Calculations on Ga$_3$Cu$_2$Rh$_5$ (space group R$\bar{3}$m) with r²SCAN yield an E$_f$ of -0.50 eV atom⁻¹. Calculations on O3-CrKS$_2$ with GGA-PBE yield an E$_f$ of -0.95 eV atom⁻¹. Calculations on Na6TaNbSe8 (space group F-43m) with HSE yield an E$_f$ of -1.09 eV atom⁻¹. With HSEsol, we obtain for SnPbLi$_4$S$_4$ (space group P3m1) an E$_f$ of -1.04 eV atom⁻¹. With r2SCAN+rVV10, we obtain for MnBaO$_2$ (space group P4/mmm) an E$_f$ of -2.42 eV atom⁻¹. With r²SCAN, we obtain for ZrYAs$_4$ (space group P2$_1$/m) an E$_f$ of -1.01 eV atom⁻¹. With r2SCAN+rVV10, we obtain for SnBiRbSe$_3$ (space group R3m) an E$_f$ of -0.74 eV atom⁻¹. Calculations on ReNa$_2$Br$_6$ (space group R$\bar{3}$) with r2SCAN+rVV10 yield an E$_f$ of -1.04 eV atom⁻¹. Calculations on AgSrSi (space group P$\bar{6}$m2) with GGA-PBE yield an E$_f$ of -0.33 eV atom⁻¹. With r2SCAN+U, we obtain for U$_5$Ce$_2$O$_{13}$ (space group P1) an E$_f$ of -3.72 eV atom⁻¹. With HSEsol, we obtain for BiAgCs$_2$Br$_6$ double perovskite an E$_f$ of -1.24 eV atom⁻¹. With r2SCAN+D4, we obtain for C$_5$H$_5$NBrCl (space group P2$_1$/m) an E$_f$ of -0.14 eV atom⁻¹. With r2SCAN+rVV10, we obtain for VO(OH)2 (space group C2/c) an E$_f$ of -1.87 eV atom⁻¹. With r²SCAN, we obtain for MnTh (space group P2$_1$/m) an E$_f$ of 0.09 eV atom⁻¹. With r²SCAN, we obtain for BeZr$_6$Sb$_2$ (space group P$\bar{6}$2m) an E$_f$ of -0.61 eV atom⁻¹. Calculations on Eu1 Rh2 Sb1 (space group #63) with r²SCAN yield an E$_f$ of -0.57 eV atom⁻¹.